Formula  Symmetry  Functional  Remark  Energy of mixing ΔE_mix (reference states: Sc2V3O8 and Lu2V3O8, both in space group C2/m) [meV/atom]
LuScV3O8  Cm  vdW-DF  doubtful: it includes the strain energy of another functional's geometry  4.087